First-principles data

gaseous SnH3(iBu)
functional: PBE0-D3(BJ)
Sn-H distance (centre to ligand): 1.712 Å
Sn-C distance (centre to ligand): 2.154 Å
intrinsic atomic orbital charge on the central Sn: 0.67 e
Bader charge on the central Sn: 1.42 e

gaseous SnH3Ph
functional: PBE0-D3(BJ)
Sn-H distance (centre to ligand): 1.710 Å
Sn-C distance (centre to ligand): 2.133 Å
intrinsic atomic orbital charge on the central Sn: 0.69 e
Bader charge on the central Sn: 1.45 e

gaseous SnHF⁺, doublet, cation of: fluorohydridotin
functional: ωB97X-D3(BJ)
Sn-H distance: 1.778 Å
Sn-F distance: 1.871 Å
F-Sn-H angle: 111 degrees

gaseous SnHCl2, name: dichlorohydridotin
functional: ωB97X-D3(BJ)
Sn-H distance: 1.724 Å
Sn-Cl distance (center to ligand): 2.322 Å
Cl-Sn-Cl angle: 106 degrees
Cl-Sn-H angle: 107 degrees

gaseous SnH(NH2)2⁺, singlet, cation of: diamidohydridotin
functional: ωB97X-D3(BJ)
Sn-H distance (center to ligand): 1.666 Å
Sn-N distance (center to ligand): 1.922 Å
H-Sn-N angle: 122 degrees
N-Sn-N angle: 115 degrees

gaseous SnH3(CF3)⁺, doublet, cation of: trihydrido(trifluoromethyl)tin
functional: ωB97X-D3(BJ)
Sn-H distance (center to ligand): 1.680 Å
Sn-C distance: 2.670 Å
C-Sn-H angle: 94 degrees
H-Sn-H angle: 120 degrees

gaseous SnH2, name: tin dihydride
functional: ωB97X-D3(BJ)
Sn-H distance (center to ligand): 1.763 Å
H-Sn-H angle: 91 degrees

gaseous SnH2(OMe2)
functional: PBE0-D3(BJ)
Sn-H distance (centre to ligand): 1.785 Å
Sn-O distance (centre to ligand): 2.372 Å
intrinsic atomic orbital charge on the central Sn: 0.22 e
Bader charge on the central Sn: 0.85 e

gaseous SnHI2, name: hydridodiiodotin
functional: ωB97X-D3(BJ)
Sn-H distance: 1.723 Å
Sn-I distance (center to ligand): 2.645 Å
H-Sn-I angle: 107 degrees
I-Sn-I angle: 108 degrees

gaseous SnH2Me, name: dihydrido(methyl)tin
functional: ωB97X-D3(BJ)
Sn-H distance (center to ligand): 1.718 Å
Sn-C distance: 2.146 Å
C-Sn-H angle: 109 degrees
H-Sn-H angle: 108 degrees

gaseous SnH3(SMe)⁺, doublet, cation of: trihydrido(methanethiolato)tin
functional: ωB97X-D3(BJ)
Sn-H distance (center to ligand): 1.678 Å
Sn-S distance: 2.541 Å
smallest H-Sn-H angle: 116 degrees
largest H-Sn-H angle: 118 degrees
smallest H-Sn-S angle: 99 degrees
largest H-Sn-S angle: 101 degrees

gaseous SnH2Et2, name: diethyldihydridotin
functional: ωB97X-D3(BJ)
Sn-H distance (center to ligand): 1.713 Å
Sn-C distance (center to ligand): 2.138 Å
C-Sn-C angle: 108 degrees
smallest C-Sn-H angle: 110 degrees
largest C-Sn-H angle: 111 degrees
H-Sn-H angle: 109 degrees

gaseous SnH3I⁺, doublet, cation of: trihydridoiodotin
functional: ωB97X-D3(BJ)
Sn-H distance (center to ligand): 1.679 Å
Sn-I distance: 2.832 Å
smallest H-Sn-H angle: 118 degrees
largest H-Sn-H angle: 119 degrees
smallest H-Sn-I angle: 95 degrees
largest H-Sn-I angle: 100 degrees

gaseous SnHI2⁻, singlet, anion of: hydridodiiodotin
functional: ωB97X-D3(BJ)
Sn-H distance: 1.776 Å
Sn-I distance (center to ligand): 2.806 Å
H-Sn-I angle: 92 degrees
I-Sn-I angle: 99 degrees